We ran r²SCAN+rVV10 on wurtzite GaN doped with 8.33% Y on the cation sites (stress-free, one quasi-random Ga44Y4N48 cell, uniform polarization reversal through the layered hexagonal structure) (remark: not checked against measurements) and found that its energy barrier for polarization reversal is 415.9 meV per formula unit and its energy of the polarization-reversed state with respect to the starting state, for a fixed dopant arrangement is 0.4 meV per formula unit.

When Y,Nb-codoped polar orthorhombic Hf0.5Zr0.5O2 (Pca2₁) with 12.5% Y and 12.5% Nb on the cation sites (stress-free, one quasi-random Hf12Zr12Y4Nb4O64 cell, lowest unconstrained path found for polarization reversal in 32 formula units) is calculated with PBEsol (remark: not checked against measurements), the energy barrier for polarization reversal is 22.3 meV per formula unit.

We ran r²SCAN+rVV10 on wurtzite GaN doped with 8.33% Lu on the cation sites ((0001) film at +2% biaxial strain, one quasi-random Ga44Lu4N48 cell, lowest unconstrained path found for polarization reversal in 48 formula units) (remark: not checked against measurements) and found that its energy barrier for polarization reversal is 98.0 meV per formula unit.

When wurtzite AlN doped with 4.17% La on the cation sites (stress-free, one quasi-random Al46La2N48 cell, lowest unconstrained path found for polarization reversal in 48 formula units) is calculated with HSE06 on r²SCAN+rVV10 geometries (remark: not checked against measurements), the energy barrier for polarization reversal is 75.8 meV per formula unit.

We ran LDA on wurtzite AlN with Y on 16.7% of the cation sites ((0001) film at -2% biaxial strain, one quasi-random Al40Y8N48 cell, uniform polarization reversal through the layered hexagonal structure) (remark: not checked against measurements) and found that its energy barrier for polarization reversal is 509.9 meV per formula unit and its energy of the polarization-reversed state with respect to the starting state, for a fixed dopant arrangement is 7.0 meV per formula unit.

We ran r²SCAN+rVV10 on wurtzite-structure AlN with 12.5% cation-site occupancy by zirconium and 4.17% charge-compensating metal-site vacancies (stress-free, one quasi-random Al40Zr6N48 cell, lowest unconstrained path found for polarization reversal in 48 formula units) (remark: not checked against measurements) and found that its energy barrier for polarization reversal is 67.0 meV per formula unit.

When P6_3mc GaN ((0001) film at -2% biaxial strain, uniform polarization reversal through the layered hexagonal structure) is calculated with PBEsol (remark: not checked against measurements), the energy barrier for polarization reversal is 672.4 meV per formula unit.

When Hf0.5Zr0.5O2 (Pca2₁) doped with Ge at 9.38% of the cation sublattice (stress-free, one quasi-random Zr15Hf14Ge3O64 cell, uniform polarization reversal through the tetragonal structure) is calculated with PBEsol (remark: not checked against measurements), the energy barrier for polarization reversal is 23.8 meV per formula unit, the energy of the polarization-reversed state with respect to the starting state, for a fixed dopant arrangement is 16.3 meV per formula unit and the half the switched polarization along c is 41.7 μC/cm2.

When wurtzite GaN doped with 8.33% Dy on the cation sites (stress-free, one quasi-random Ga44Dy4N48 cell, uniform polarization reversal through the layered hexagonal structure) is calculated with LDA (remark: not checked against measurements), the energy barrier for polarization reversal is 410.2 meV per formula unit, the energy of the polarization-reversed state with respect to the starting state, for a fixed dopant arrangement is 0.3 meV per formula unit and the half the switched polarization along c is 129.9 μC/cm2.

When polar orthorhombic (Pca21) ZrO2 with Mg on 6.25% of the cation sites and compensating vacancies on 3.12% of the O sites (stress-free, one quasi-random Zr30Mg2O62 cell, uniform polarization reversal with the polar and spacer layers swapping roles) is calculated with r²SCAN+rVV10 (remark: not checked against measurements), the energy barrier for polarization reversal is 28.9 meV per formula unit, the energy of the polarization-reversed state with respect to the starting state, for a fixed dopant arrangement is 25.1 meV per formula unit and the half the switched polarization along c is 42.8 μC/cm2.

When Y,Ta-codoped polar orthorhombic ZrO2 (Pca2₁) with 6.25% Y and 6.25% Ta on the cation sites ((001) film at 0% biaxial strain, one quasi-random Zr28Y2Ta2O64 cell, uniform polarization reversal with the polar and spacer layers swapping roles) is calculated with PBEsol (remark: not checked against measurements), the energy barrier for polarization reversal is 35.9 meV per formula unit, the energy of the polarization-reversed state with respect to the starting state, for a fixed dopant arrangement is -1.8 meV per formula unit and the half the switched polarization along c is 53.8 μC/cm2.

When polar orthorhombic (Pca21) Hf0.5Zr0.5O2 with Sc on 6.25% of the cation sites and compensating vacancies on 1.56% of the O sites ((111) film at -2% biaxial strain, one quasi-random Hf15Zr15Sc2O63 cell, uniform polarization reversal through the tetragonal structure) is calculated with PBEsol (remark: not checked against measurements), the energy barrier for polarization reversal is 34.3 meV per formula unit, the energy of the polarization-reversed state with respect to the starting state, for a fixed dopant arrangement is 3.8 meV per formula unit and the half the switched polarization along c is 53.8 μC/cm2.

We ran r²SCAN+rVV10 on orthorhombic Pca2_1 Hf0.5Zr0.5O2 with La and Sc on 3.12% and 3.12% of the cation sites and compensating V_O on 1.56% of the O sites (stress-free, one quasi-random Hf15Zr15LaScO63 cell, lowest unconstrained path found for polarization reversal in 32 formula units) (remark: not checked against measurements) and found that its energy barrier for polarization reversal is 39.6 meV per formula unit.

We ran HSE06 on r²SCAN+rVV10 geometries on polar orthorhombic (Pca21) HfO2 with Ba on 3.12% of the cation sites and compensating vacancies on 1.56% of the O sites ((001) film at +1% biaxial strain, one quasi-random Hf31BaO63 cell, lowest unconstrained path found for polarization reversal in 32 formula units) (remark: not checked against measurements; the path passes a structure below both polar states) and found that its energy barrier for polarization reversal is 36.2 meV per formula unit.

We ran r²SCAN+rVV10 on wurtzite-structure AlN containing 16.7 at.% magnesium and 8.33 at.% tantalum relative to total cations (stress-free, one quasi-random Al36Mg8Ta4N48 cell, uniform polarization reversal through the layered hexagonal structure) (remark: not checked against measurements) and found that its energy barrier for polarization reversal is 134.2 meV per formula unit, its energy of the polarization-reversed state with respect to the starting state, for a fixed dopant arrangement is 6.6 meV per formula unit and its half the switched polarization along c is 127.2 μC/cm2.

We ran PBEsol on wurtzite Al0.83Sc0.17N doped with 12.5% Gd on the cation sites (stress-free, one quasi-random Al34Sc8Gd6N48 cell, uniform polarization reversal through the layered hexagonal structure) (remark: not checked against measurements) and found that its energy barrier for polarization reversal is 122.9 meV per formula unit and its energy of the polarization-reversed state with respect to the starting state, for a fixed dopant arrangement is -0.9 meV per formula unit.